According to DFT (PBEsol), a (11-20) slab of BaSrMgPd (R3m) (9.1 Å slab) has a work function of 2.82 eV.
At the HSE12 level, a (0001) slab of CrSi2-type niobium digermanide (9.0 Å slab) shows a work function of 4.34 eV.
According to HISS, a (110) slab of L21 GdPd2In (9.5 Å slab) has a work function of 3.31 eV.
At the DFT (PBEsol) level, a (11-20) slab of Mg4Pt2InAl (P-6m2) (4.5 Å slab) shows a work function of 3.87 eV.
According to DFT (PBEsol), a (10-11) thin film of Ti2Ta (ca. 9 Å thick, outermost titanium exchanged for scandium) has a work function of 3.68 eV.
At the hybrid DFT (HSE06) level, the (10-10) surface of V3Mo3Si2 (R32) (3.9 Å film) shows a work function of 4.15 eV.
At the rMS-RPBEl level, the (100) surface of CaAuGa (Imm2) (9.0 Å film) shows a work function of 3.36 eV.
At the MS0 level, a (10-11) slab of Sr4S3 (R-3m) (7.3 Å slab) shows a work function of 3.34 eV.
At the HISS level, the (010) surface of Co4Pt3Ni (Immm) (7.5 Å film) (remark: doubtful: the cells may be in different spin or electronic states, so their differences needn't come from the stated change) shows a work function of 4.69 eV.
According to HSEsol, the (010) surface of IrB (Pnma) (7.7 Å film) has a work function of 5.17 eV.
At the DFT (PBEsol) level, a (100) slab of CaScSb (I4/mmm) (8.9 Å slab) shows a work function of 3.31 eV.
At the hybrid DFT (HSE06) level, a (001) slab of MnGaSi (I4/mmm) (9.2 Å slab) shows a work function of 3.41 eV.